{"formula": "AgTlSnCl6", "sg": "P312", "xc": "DFT (PBEsol)", "reciprocal of the direction-averaged inverse hole effective mass [m₀]": 1.512, "G_H [GPa]": 5.08, "polycrystalline Young's modulus (Hill) [GPa]": 13.93, "C11 [GPa]": 32.11, "C12 [GPa]": 21.85, "C13 [GPa]": 13.21}
{"formula": "WMoPt2", "sg": "Cmmm", "xc": "HSE12", "density of states within about 0.2 eV of the Fermi energy [states/eV per atom]": 0.545, "average v_F [10⁵ m/s]": 4.527}